Computed values

a free-standing (100) film of 6 cation layers cut from polar orthorhombic (Pca21) Hf0.5Zr0.5O2 (polar axis c, Hf and Zr in alternate planes, 1×2 cell, bare, doped with 1 Ca for Hf and 1 O vacancy per 51 Å² cell, dopants in the second cation layer at the face with the lower vacuum level before doping) was studied in r²SCAN on r²SCAN+rVV10 geometries (remark: the same calculation in r2SCAN+rVV10 missed its lab check; includes a move of the O vacancy to the surface; the doped film is only metastable with the dopants in the middle; includes a rearrangement of a face with the dopants in the middle), where its E(Ca at site) − E(Ca at mid-film), negative if favorable equals -0.522 eV per Ca. Within LAK on r²SCAN geometries, an O atom (bonded to 2 Ga and 1 Zn; to 2 Ga and 2 Zn without the defect; 2.91 Å from the defect) at an O vacancy holding two H (charge +2; as one H on metal and a hydroxyl; the missing O was bonded to 2 Ga and 1 Zn; nearest metals Ga at 1.7 Å, Zn at 2.0 Å, Ga at 2.9 Å, Zn at 3.0 Å and Ga at 3.3 Å) in amorphous Ga-Zn-O with Ga:Zn = 1:5 (remark: such values missed their lab check; a learned potential made the glass; the sign means little, as η is near 1) is found to have a ¹⁷O quadrupole coupling C_Q (eQV_zz/h) of 3.94 MHz.